Computed values

Within r2SCAN, Y3Ir3Zn (Cmcm) is found to have a states at Fermi level with spin-orbit coupling of 0.57 per eV per atom and a cohesive energy with spin-orbit coupling of 5.52 eV/atom.
cubic TaNbW2 (#216) was studied in r2SCAN, where its states at Fermi level with spin-orbit coupling equals 0.76 per eV per atom and its cohesive energy with spin-orbit coupling equals 7.32 eV/atom.
Within r2SCAN, trigonal BaCaIn2Sn2 (#164) is found to have a states at Fermi level with spin-orbit coupling of 0.36 per eV per atom.
Ag3Sc3SnSe8 (R-3m) was studied in r2SCAN, where its states at Fermi level with spin-orbit coupling equals 0.03 per eV per atom.
Within r²SCAN+rVV10, orthorhombic Cs3Pa2S7 (#65) is found to have a states at Fermi level with spin-orbit coupling of 0.45 per eV per atom.
Within r2SCAN, hexagonal Y6Ir5Al7 (#193) is found to have a states at Fermi level with spin-orbit coupling of 0.46 per eV per atom and a cohesive energy with spin-orbit coupling of 5.52 eV/atom.
cubic Ti6AuSn (#200) was studied in r2SCAN, where its states at Fermi level with spin-orbit coupling equals 0.62 per eV per atom.
Within r2SCAN, tetragonal Pd15InSn4 (#123) is found to have a states at Fermi level with spin-orbit coupling of 0.47 per eV per atom.
Within r2SCAN, Mg3Sn5 (Cmmm) is found to have a states at Fermi level with spin-orbit coupling of 0.42 per eV per atom.
monoclinic La4GeBiSe2 (#10) was studied in r²SCAN+rVV10, where its states at Fermi level with spin-orbit coupling equals 0.30 per eV per atom.
Within r²SCAN+rVV10, orthorhombic Cs6PtCl2 (#58) is found to have a states at Fermi level with spin-orbit coupling of 0.14 per eV per atom.
tetragonal Cr2RhIr (#139) was studied in r2SCAN, where its states at Fermi level with spin-orbit coupling equals 1.17 per eV per atom and its cohesive energy with spin-orbit coupling equals 4.85 eV/atom.
monoclinic Ca8Pt2Au (#8) was studied in r2SCAN, where its states at Fermi level with spin-orbit coupling equals 0.68 per eV per atom.
orthorhombic WRh2Ir (#38) was studied in r2SCAN, where its states at Fermi level with spin-orbit coupling equals 0.70 per eV per atom and its cohesive energy with spin-orbit coupling equals 6.44 eV/atom.
Within r2SCAN, Sc5Bi2 (Cmcm) is found to have a states at Fermi level with spin-orbit coupling of 0.84 per eV per atom.
Within r2SCAN, orthorhombic CrRh4Ir (#65) is found to have a states at Fermi level with spin-orbit coupling of 0.89 per eV per atom and a cohesive energy with spin-orbit coupling of 5.28 eV/atom.
monoclinic Ca3Sc2HfAs6 (#12) was studied in r2SCAN, where its states at Fermi level with spin-orbit coupling equals 0.36 per eV per atom.
orthorhombic NiRu2Pt (#51) was studied in r2SCAN, where its states at Fermi level with spin-orbit coupling equals 0.95 per eV per atom and its cohesive energy with spin-orbit coupling equals 5.46 eV/atom.
tetragonal HfIn2Ga (#139) was studied in r2SCAN, where its states at Fermi level with spin-orbit coupling equals 0.25 per eV per atom.
Within r2SCAN, triclinic HfZr6Zn2 (#2) is found to have a states at Fermi level with spin-orbit coupling of 1.02 per eV per atom and a cohesive energy with spin-orbit coupling of 4.76 eV/atom.
orthorhombic LiYbPd2Sn4 (#38) was studied in r2SCAN, where its states at Fermi level with spin-orbit coupling equals 0.82 per eV per atom.
Within r2SCAN, hexagonal Hf6PtBi2 (#189) is found to have a states at Fermi level with spin-orbit coupling of 0.51 per eV per atom.
tetragonal Ta5P4 (#87) was studied in r2SCAN, where its states at Fermi level with spin-orbit coupling equals 0.30 per eV per atom and its cohesive energy with spin-orbit coupling equals 6.48 eV/atom.
Within r2SCAN, tetragonal TaNbPdPt (#99) is found to have a states at Fermi level with spin-orbit coupling of 0.54 per eV per atom.